{"compound": "bare (110) surface of GaAs", "system": "band of the rock of CH3 bonded to N (mixed with the umbrella of CH3 bonded to Si; the higher in wavenumber of 2 such; one mode per cell) at the reacting site after the step SiMe3(NMe2) → SiMe3* + NMe2*, slab model with a cell area of 1.4 nm²", "method": "PBEsol", "remark": "not checked against measurements; the product may have lower forms; rough, from few k-points", "infrared band strength per cell, summed over the two in-plane axes [km/mol]": 58}